DFT results

RuCl(CO)3 on Ru(0001); rev-vdW-DF2; Ru–Cl bond distance in the adsorbate: 2.50 angstrom